{"compound": "Ca2Ir4ZnP3", "space_group": "P-4m2", "system": "neutral V_P center (5-fold site), 30-atom cell", "method": "r2SCAN+D3(BJ)", "N(E) within ~0.4 eV of E_F [states/eV per atom]": 0.321}
{"compound": "Ca3Cu4", "space_group": "R-3", "system": "neutral C_i center, 28-atom cell", "method": "HSE06 hybrid DFT", "N(E) within ~0.4 eV of E_F [states/eV per atom]": 0.366}
{"compound": "Cr4SnSe8", "space_group": "R-3m", "system": "neutral Cr vacancy (site 1 of 2), 26-atom cell", "method": "DFT-LDA", "N(E) within ~0.4 eV of E_F [states/eV per atom]": 0.493, "spin polarisation near the Fermi level [%]": 48.69, "M_tot per cell [Bohr magnetons]": 15.57, "max. atomic spin moment m_s [Bohr magnetons]": 3.036}
{"compound": "HfTe3", "space_group": "P2_1/m", "method": "rVV10", "N(E) within ~0.4 eV of E_F [states/eV per atom]": 0.360}
{"compound": "VNiGe", "space_group": "P63mc", "system": "Cr substituting for V, 1 in 12", "method": "r2SCAN meta-GGA", "remark": "doubtful: the cells may be in different spin or electronic states, so their differences needn't come from the stated change", "N(E) within ~0.4 eV of E_F [states/eV per atom]": 0.699, "spin polarisation near the Fermi level [%]": 3.59, "M_tot per cell [Bohr magnetons]": 6.101}
{"compound": "PdCu4Sb", "space_group": "F-43m", "system": "Co_Cu center, 1 in 16", "method": "r2SCAN meta-GGA", "N(E) within ~0.4 eV of E_F [states/eV per atom]": 0.422, "spin polarisation near the Fermi level [%]": -5.23, "M_tot per cell [Bohr magnetons]": 1.912, "max. atomic spin moment m_s [Bohr magnetons]": 1.919}
{"compound": "Ti6Ni7Al16", "space_group": "Fm-3m", "system": "Co substituting for Ni (site 1 of 2), 1 in 7", "method": "r2SCAN+rVV10", "N(E) within ~0.4 eV of E_F [states/eV per atom]": 0.381}
{"compound": "LaPdGa", "space_group": "P-6m2", "method": "DFT (PBEsol)", "N(E) within ~0.4 eV of E_F [states/eV per atom]": 0.781, "modulus of rigidity (Hill average) [GPa]": 15.44, "VRH-averaged elastic modulus E [GPa]": 43.49, "single-crystal elastic constant C11 [GPa]": 127.3, "single-crystal elastic constant C12 [GPa]": 108.5, "single-crystal elastic constant C13 [GPa]": 63.46}